First-principles data

Al7Cr (Fm-3m, cubic) by revTPSS → mass density 3.24 g/cm³, density of states at the Fermi level 0.49 per eV per atom [experimental value: Al7Cr (orthorhombic): density 3.027 g/cm³ (X-ray)]
CdSe (P63mc, hexagonal) by r2SCAN+rVV10 → mass density 5.60 g/cm³, energy relative to competing phases -376 meV atom⁻¹, E_coh 2.74 eV atom⁻¹ [experimental value: CdSe (cadmoselite, wurtzite type, P63mc): density 5.66 g/cm³ (X-ray density)]
AgCu4Sc5 (P4/mmm, tetragonal) by r2SCAN+rVV10 → mass density 5.62 g/cm³, energy relative to competing phases 2 meV atom⁻¹, E_coh 4.34 eV atom⁻¹, density of states at the Fermi level 0.63 per eV per atom
Mo16YO44 (R-3, rhombohedral) by DFT-r2SCAN → mass density 4.14 g/cm³, energy relative to competing phases -6 meV atom⁻¹, E_coh 5.80 eV atom⁻¹, density of states at the Fermi level 0.16 per eV per atom
Ba2SiS4 (Pnma, orthorhombic) by DFT-r2SCAN → mass density 3.85 g/cm³, energy relative to competing phases 8 meV atom⁻¹, E_coh 4.81 eV atom⁻¹ [experimental value: density 3.936 g/cm³ (orthorhombic, single crystal, X-ray density)]
Zn4CdSe4S (Imm2, orthorhombic) by r2SCAN+rVV10 → mass density 5.23 g/cm³, energy relative to competing phases 13 meV atom⁻¹, E_coh 3.01 eV atom⁻¹
Co3Ti2Sc (P4/mmm, tetragonal) by DFT-r2SCAN → mass density 6.25 g/cm³, energy relative to competing phases -5 meV atom⁻¹, E_coh 4.99 eV atom⁻¹, density of states at the Fermi level 0.38 per eV per atom
Cs2GeTe3O12 (R-3m, rhombohedral) by DFT-r2SCAN → mass density 5.95 g/cm³, energy relative to competing phases -68 meV atom⁻¹, E_coh 3.99 eV atom⁻¹
reidite-type HfSiO4 by DFT-r2SCAN → mass density 7.71 g/cm³, energy relative to competing phases 71 meV atom⁻¹, E_coh 7.11 eV atom⁻¹ [experimental value: density 7.76 g/cm³ (scheelite type)]
Sb3Se4 (C2/m, monoclinic) by r2SCAN+D4 → mass density 5.80 g/cm³, energy relative to competing phases 97 meV atom⁻¹, density of states at the Fermi level 0.18 per eV per atom
SnCdSbAs (I212121, orthorhombic) by r2SCAN+rVV10 → mass density 5.71 g/cm³, energy relative to competing phases 21 meV atom⁻¹, E_coh 2.76 eV atom⁻¹, density of states at the Fermi level 0.00 per eV per atom
CdHg2Se3 (Cc, monoclinic) by r2SCAN+rVV10 → mass density 7.21 g/cm³, energy relative to competing phases 20 meV atom⁻¹, E_coh 2.19 eV atom⁻¹
IrTm5Sb2 (Pbam, orthorhombic) by r2SCAN+rVV10 → mass density 10.44 g/cm³, energy relative to competing phases 32 meV atom⁻¹, density of states at the Fermi level 0.30 per eV per atom
MoScB4 (Immm, orthorhombic) by DFT-PBEsol → mass density 5.70 g/cm³, energy relative to competing phases 26 meV atom⁻¹, density of states at the Fermi level 0.30 per eV per atom
OsRuHf2 (Fm-3m, cubic) by DFT-r2SCAN → mass density 15.86 g/cm³, energy relative to competing phases -4 meV atom⁻¹, E_coh 7.61 eV atom⁻¹, density of states at the Fermi level 0.14 per eV per atom
TiCo5 (Cmmm) by DFT-r2SCAN → mass density 8.31 g/cm³, E_coh 4.79 eV atom⁻¹, density of states at the Fermi level 0.63 per eV per atom